Computed values

formula; functional; remark; log10 of the site-normalized backward rate constant in s⁻¹ at unit coverages, 300 °C
*IrCl2 + *H → *IrCl + *HCl on Ir(111); harmonic transition-state theory on r2SCAN+rVV10//rev-vdW-DF2; the same calculation in rev-vdW-DF2 missed its lab check on barriers; 11.2